{"formula": "formation of OH* and H* from H2O* on the Mo(321) slab with Cp preadsorbed at a surface density of 2.4 nm⁻²", "case": "1.67 nm² cell", "xc": "rev-vdW-DF2", "remark": "this method missed its lab check on clean surfaces' barriers; the layer rearranges into a lower form than its reference; the layer has a lower arrangement that the search missed", "reverse activation barrier from the separately adsorbed products [eV]": 2.07}
{"formula": "Zn solute at the (11-24)[1-100] STGB in hcp Ru", "case": "substituting for Ru, 1.55 solute atoms per nm²", "xc": "r2SCAN", "shortest Zn-Ru distance [Å]": 2.74, "Bader charge of the Zn solute [e]": 0.31, "expansion normal to the boundary, relative to the clean one [Å]": 0.01}
{"formula": "gas-phase reaction TaHBr4 + H2 → TaH2Br3 + HBr", "xc": "CCSD(T)//ωB97X-D3(BJ)", "remark": "the same calculation in ωB97M-V missed its lab check on activation energies; the saddle lies below the separated products; its basis overbinds saddles with such heavy atoms, so the barrier is probably too low", "activation enthalpy at 298 K (from separated reactants, singlet path) [kJ/mol]": 127.3}
{"formula": "amorphous GeS2", "case": "reaction Ge-S + HBr → Ge-Br + H-S of one molecule with one Ge-S bond, at one 2.22 Å bond picked as typical, with the attacked Ge bonded to 4 S, and the leaving S to 2 Ge at an angle of 106° to the bond", "xc": "PBE0-D3(BJ) on r2SCAN+rVV10 geometries", "remark": "a learned potential made the glass", "computed gap of the cell at Γ (before the molecule comes) [eV]": 3.00, "computed gap of the cell at Γ (with the molecule beside it, before it reacts) [eV]": 3.04, "computed gap of the cell at Γ (in the product) [eV]": 3.06}
{"formula": "SiHCl3 adsorbed on Si-terminated CoSi2(111) precovered with 1.3 iPr-amd per nm²", "case": "1.49 nm² cell, iPr-amd: N,N'-diisopropylacetamidinate", "xc": "rev-vdW-DF2", "longest Cl-Si bond length within the adsorbate [Å]": 2.05, "Si-H bond length within the adsorbate [Å]": 1.48}
{"formula": "reactant complex of the gas-phase abstraction Mo(PhEt)2 + CH3 → Mo(cyclo[C(CHCH3)CHCHCHCHCH])(PhEt) + CH4", "case": "doublet; PhEt: ethylbenzene", "xc": "PW6B95-D3(BJ)//ωB97X-D3(BJ)", "remark": "not checked against measurements", "enthalpy at 298 K relative to the separated reactants [kJ/mol]": -6.4}
{"formula": "rutile GeO2", "sg": "P42/mnm, #136", "case": "(Ga_{Ge}–Al_{Ge}) defect complex, charge -1, spin 1/2, about Cs symmetry, nucleus: O with 3 Ge at 1.89 to 1.90 Å, 2.64 Å from the atom with the most spin, mean of 2 alike", "xc": "HSE06", "isotropic ¹⁷O hyperfine coupling a [MHz]": -3.74, "axial ¹⁷O hyperfine coupling b (A∥ = a + 2b) [MHz]": -4.81, "quadrupole coupling eQVzz/h of ¹⁷O [MHz]": 7.74, "field-gradient asymmetry η": 0.15, "net spin on the atom (in its Voronoi cell) [electrons]": 0.024, "net s spin on the atom (in its PAW sphere) [electrons]": 0.001}
{"formula": "iridium incorporated at one aluminum lattice site in the surface plane of Al-terminated gamma-phase TiAl(110)", "case": "indices of the four-atom cell", "xc": "RPBE on rescaled rev-vdW-DF2 geometries", "remark": "the same calculation in rev-vdW-DF2 missed its lab check on pure metals", "substitution energy (Ir taken from solid Ir, Al returned to solid Al) [eV]": -0.66, "segregation energy (from the like site 5.5 Å deep, negative if this site is favored) [eV]": 0.32}
{"formula": "InGaZnO4 in non-crystalline form", "case": "reaction Ga-O + HBr → Ga-Br + H-O of one molecule with one Ga-O bond, at one 1.91 Å bond picked for a low product, with the attacked Ga bonded to 5 O, and the leaving O to 3 Ga at angles of 125° and 131° to the bond", "xc": "r2SCAN+rVV10", "remark": "this method missed its lab check on reaction energies; a learned potential made the glass; other bonds change too; the search is unsure in glasses with a metal; the molecule falls apart with no barrier; includes a lasting rearrangement of the glass", "free energy of reaction (each gas at 1 bar, 25 °C) [eV]": -0.38, "free energy of reaction (each gas at 1 bar, 400 °C) [eV]": 0.19, "free energy of reaction (each gas at 1 bar, 900 °C) [eV]": 0.94}
{"formula": "a-In–Ga–Zn–O with cation ratio In:Ga:Zn = 1:4:1", "case": "O atom (bonded to 3 Ga at 1.80 to 2.18 Å), defect-free, quenched sample 7", "xc": "r2SCAN", "remark": "such values missed their lab check; a learned potential made the glass", "quadrupole coupling C_Q of ¹⁷O [MHz]": 5.36, "field-gradient asymmetry η": 0.85}
{"formula": "vapor-phase conversion of IrH(CO)3 into IrH2(CH3)(CO)3 via CH4 oxidative addition", "xc": "transition-state theory with Eckart tunneling on r2SCAN-D4//ωB97X-D3(BJ)", "remark": "the same calculation in ωB97M-V missed its lab check on rates; may be far slower at low pressure", "log10 of the rate constant in cm³ molecule⁻¹ s⁻¹ (100 °C, high-pressure limit)": -25.4, "log10 of the rate constant in cm³ molecule⁻¹ s⁻¹ (200 °C, high-pressure limit)": -22.7, "log10 of the rate constant in cm³ molecule⁻¹ s⁻¹ (300 °C, high-pressure limit)": -21.0, "log10 of the rate constant in cm³ molecule⁻¹ s⁻¹ (400 °C, high-pressure limit)": -19.7}
{"formula": "amorphous SnO2", "case": "reaction Sn-O + CH3OH → Sn-OCH3 + H-O of one molecule with one Sn-O bond, at one 2.11 Å bond picked as typical, with the attacked Sn bonded to 6 O, and the leaving O to 3 Sn at angles of 104° and 104° to the bond", "xc": "r2SCAN+rVV10", "remark": "a learned potential made the glass; other bonds change too; the molecule falls apart with no barrier; includes a lasting rearrangement of the glass", "zero-point correction to the reaction energy (from the free gas and the empty glass) [eV]": 0.13}
{"formula": "bixbyite In2O3", "sg": "Ia-3, #206", "case": "(V_{In}–Sn_{In}) defect complex, on the In site with 6 O neighbours at a mean 2.18 Å and the In site with 6 O neighbours at a mean 2.19 Å, net spin 1 μB at charge -1 and 0 μB at charge -2, in a metastable form at charge -2", "xc": "DD-r2SCAN", "remark": "one charge is never the lowest (negative U)", "mass-weighted displacement ΔQ between the charge states (-1/-2) [amu^½ Å]": 2.67, "largest displacement of an atom between the charge states (-1/-2) [Å]": 0.12}
{"formula": "Si3N4(0001) (β phase, NH2: 6.0 nm⁻², NH: 6.0 nm⁻²)", "case": "N atom (in a molecule with no bond to the surface; bonded to N and C) of intact adsorbed benzotriazole, coverage 0.67 per nm²", "xc": "HSE06 ΔSCF on r2SCAN+rVV10 geometries", "remark": "its lab check passed, but had no case like this; less sure, as electrons probably drifted into a level that the hole pulls down", "core-level N 1s binding energy (from the vacuum level of the adsorbate-free surface, calibrated to one measured line) [eV]": 403.63, "core-level N 1s binding-energy shift (relative to the substrate's own line) [eV]": 3.20}
{"formula": "bare monoclinic HfO2 (-111) slab", "case": "band of the C-H stretch of CH3 bonded to Si (one mode per cell) at the reacting site after the step SiMe3Cl → SiMe3* + Cl*, 1.3 nm² cell", "xc": "r2SCAN+rVV10", "remark": "such values missed their lab check in r2SCAN+rVV10; the product may have lower forms", "harmonic wavenumber [cm-1]": 3057, "anharmonic wavenumber (Morse estimate) [cm-1]": 2930, "harmonic wavenumber with D in place of H [cm-1]": 2250}
{"formula": "4H-SiC", "case": "(P_{Si}–Ge_{Si}) defect complex, 4H polytype, charge +1, on the Si site with 4 C at 1.89 to 1.90 Å and the Si site with 4 C at 1.88 to 1.89 Å, atom: Ge with 4 C at 1.95 to 1.99 Å, part of the defect", "xc": "r2SCAN", "Bader charge of Ge (ground state) [e]": 1.50}
{"formula": "Cu", "sg": "Fm-3m, #225", "case": "pair of substitutional Zr and Cl atoms on the Cu sublattice, 108-site supercell", "xc": "RPBE on rescaled r2SCAN geometries", "remark": "the same calculation in r2SCAN missed its lab check on indium's pairs in Cu and Ag", "binding energy (of the most stable configuration found, positive if they attract) [eV]": 0.306}
{"formula": "otherwise H-covered diamond(110)", "case": "reaction SiH3* → SiH2* + H* (decomposition of an adsorbed fragment; the group's H moves to a surface C atom that is bonded to its site) at two bonded surface atoms (C-SiH3 and bare C), 1.07 nm² cell", "xc": "HSE06-D3(BJ)//r2SCAN+rVV10", "remark": "not checked against measurements; the reference surface relaxed to a lower form", "reaction energy [eV]": -0.22}
{"formula": "amorphous gallium zinc oxide with an atomic Ga:Zn ratio of 5:1", "case": "O atom (neighbours Ga at 1.80 Å (which has 4 O), Ga at 1.81 Å (4 O); 3.35 Å from the defect) at an O vacancy (charge 0; the missing O was bonded to 3 Ga; nearest metals Ga at 1.5 Å, Ga at 1.7 Å, Ga at 2.4 Å, Ga at 3.1 Å and Ga at 3.4 Å)", "xc": "r2SCAN with half a core hole", "remark": "such values missed their lab check; a learned potential made the glass", "shift of the onset of the O K-edge absorption (relative to the same atom without the defect) [eV]": -0.84, "shift of the centroid of the O K-edge absorption (relative to the same atom without the defect) [eV]": -0.60}
{"formula": "interstitial O near the interface of amorphous HfO2 on amorphous InGa3Zn2O8", "case": "0.3 Å into the amorphous InGa3Zn2O8 from interface 1, bonded to 1 O + 2 Zn at charge +1, bonded to 2 Hf + 2 Zn at charge -2", "xc": "r2SCAN", "remark": "one site in one model; includes a wider rearrangement of the stack; the same calculation in HSE06 missed its lab check", "effective correlation energy U (charge -1) [eV]": -0.68}
{"formula": "vapor-phase conversion of Pt(CH2CHCH2)2 into PtH(CH2CHCH2)2(GeH3) via GeH4 oxidative addition", "xc": "ωB97X-D3(BJ)", "Hirshfeld charge on the Pt in the first reactant [e]": 0.27, "Ge-H distance (reacting bond in the second reactant) [Å]": 1.53, "Ge-H Mayer bond order (reacting bond in the second reactant)": 0.96, "Hirshfeld charge on the Ge in the second reactant [e]": 0.24}
{"formula": "Si-F bond cleavage in Si(SiH3)3-F (cluster model of halogen-etched Si) by aqueous OH⁻", "case": "6 further explicit waters, etchant at 1 mol/L, associative path", "xc": "ωB97M-V/C-PCM//B3LYP-D4", "remark": "this method missed its lab check", "Gibbs energy barrier at 25 °C (largest rise from the reactants or any minimum reached first) [kJ/mol]": 17.3, "log10 of the Eyring rate per bond in s⁻¹ (25 °C, 1 mol/L of etchant)": 9.8}
{"formula": "amorphous indium zinc oxide with an atomic In:Zn ratio of 1:5", "case": "Zn atom (bonded to 5 O; 3.69 Å from the defect) at an O vacancy (charge 0; the missing O was bonded to 2 In and 2 Zn; nearest metals In at 1.5 Å, Zn at 2.0 Å, In at 2.5 Å, Zn at 2.5 Å and Zn at 3.3 Å)", "xc": "HSE06 on r2SCAN geometries", "remark": "such values missed their lab check; a learned potential made the glass; includes a lasting rearrangement of the glass", "quadrupole coupling C_Q of ⁶⁷Zn [MHz]": -23.1}
{"formula": "reaction Ni(CH2CHCH2)2(g) + H2(g) → Ni(s) + 2 CH3CHCH2(g)", "xc": "r2SCAN+rVV10//rev-vdW-DF2", "remark": "this method missed its lab check, putting depositions too far uphill", "electronic reaction energy [eV]": -1.73, "reaction free energy with each gas at 1 bar (200 °C) [eV]": -1.80, "reaction free energy with each gas at 1 bar (300 °C) [eV]": -1.85, "reaction free energy with each gas at 1 bar (400 °C) [eV]": -1.90}
{"formula": "planar-constrained hexagonal h-AlN with 8.33% of the cations replaced by Li and 8.33% by Ta", "case": "stress-free, one quasi-random Al40Li4Ta4N48 cell", "xc": "r2SCAN+rVV10", "remark": "not checked against measurements", "lattice constant a [Å]": 3.322, "lattice constant c [Å]": 4.215}
{"formula": "zinc-blende CdS", "sg": "F-43m, #216", "case": "point defect Bi_{Cd}", "xc": "HSE06", "remark": "a further charge may be stable", "highest stable charge [e]": 1, "lowest stable charge [e]": 0.00}
{"formula": "Si-Ge bond-breaking step in wet etching of SiGe (modeled by the Si(OH)2F-GeH3 cluster) by liquid water", "case": "3 further explicit waters, in pure water, associative path", "xc": "PBE0-D3(BJ)/SMD//B3LYP-D4", "remark": "this method missed its lab check; ωB97M-V's barriers for Ge and SiGe are far above those from measured etch rates", "Gibbs energy barrier at 25 °C (largest rise from the reactants or any minimum reached first) [kJ/mol]": 68.4, "log10 of the Eyring rate per bond in s⁻¹ (25 °C, in pure water)": 0.8}
{"formula": "H_i near the a-La2O3/a-SiO2 interface", "case": "1.8 Å into the amorphous La2O3 from interface 2, bonded to 1 O at charge +1, bonded to 3 La at charge -1", "xc": "TASK", "remark": "one site in one model; a metastable level in HSE06; the H stays a proton, with its electrons on the stack's own atoms; not converged with the cell's size; the same calculation in HSE06 missed its lab check", "transition level above valence band of amorphous La2O3 (0/-1) [eV]": 0.86}
{"formula": "GaN", "case": "point defect Pd_{Ga}, neutral, 3 unpaired electrons, 1e20 defects/cm³, 300 K, relaxation-time approximation", "xc": "PBEsol (partly with r2SCAN force constants) + T-matrix and Boltzmann transport", "remark": "the same calculation in r2SCAN missed its lab check; leaves out scattering by the defect's spin or reorientation", "phonon frequency (below which 50% of the heat is carried) [THz]": 2.0, "phonon mean free path (below which 50% of the heat is carried) [nm]": 710}
{"formula": "N on O's site with added H near the interface of amorphous SiO2 on amorphous InGaZnO4", "case": "1.3 Å into the amorphous InGaZnO4 from interface 1", "xc": "TASK", "remark": "one site in one model; a metastable level in HSE06; the glass itself may hold the carrier; the passivant doesn't stay bonded at the defect; its depth differs with its charge; the same calculation in HSE06 missed its lab check", "transition level above valence band of amorphous InGaZnO4 (+2/+1) [eV]": 0.05, "transition level above valence band of amorphous InGaZnO4 (+1/0) [eV]": 0.51}
{"formula": "RhSi", "sg": "Pnma, #62", "case": "point defect K_{Si}", "xc": "optB86b-vdW on r2SCAN geometries", "remark": "not checked against measurements", "solution energy (against bulk K and bulk Si) [eV]": 5.25}
{"formula": "clean Rh(111) surface", "case": "band of the antisymmetric Mo-O stretch of O bonded to Mo and Rh (one mode per cell) at the reacting site before the step MoO2Cl* → MoO2* + Cl* (earlier: MoO2Cl2 dissociates at its bond to Cl), 1.0 nm² cell", "xc": "PBEsol", "remark": "not checked against measurements", "infrared intensity (per cell, field normal to the surface) [km/mol]": 0.0}